Calculated properties

F$_5$ORb$_3$Ru (I4mm) was studied in r2SCAN meta-GGA, where its modulus of the oxygen nuclear quadrupole coupling e²Qq/h equals 2.59 MHz and its highest nuclear quadrupole resonance frequency of oxygen equals 0.776 MHz. Within r2SCAN meta-GGA, SrCuScTeS2 (Cmcm) is found to have a modulus of the copper nuclear quadrupole coupling e²Qq/h of 14.6 MHz, a highest nuclear quadrupole resonance frequency of copper of 7.45 MHz, an electric field gradient V$_{zz}$ at Sc of 1.62 ×10²¹ V/m², a (V$_{xx}$ − V$_{yy}$)/V$_{zz}$ at the Sc site of 0.73, a modulus of the scandium nuclear quadrupole coupling e²Qq/h of 8.63 MHz and a highest nuclear quadrupole resonance frequency of scandium of 1.74 MHz. F$_3$K$_3$Mo$_2$O$_6$ (P6$_3$/mmc) was studied in r2SCAN meta-GGA, where its modulus of the oxygen nuclear quadrupole coupling e²Qq/h equals 1.21 MHz, its highest nuclear quadrupole resonance frequency of oxygen equals 0.350 MHz, its electric field gradient V$_{zz}$ at F equals -6.24 ×10²¹ V/m² and its (V$_{xx}$ − V$_{yy}$)/V$_{zz}$ at the F site equals 0.46. Cl$_8$NaV$_3$ (R$\bar{3}$m) was studied in r2SCAN+U+rVV10, where its modulus of the vanadium nuclear quadrupole coupling e²Qq/h equals 1.93 MHz and its highest nuclear quadrupole resonance frequency of vanadium equals 0.405 MHz.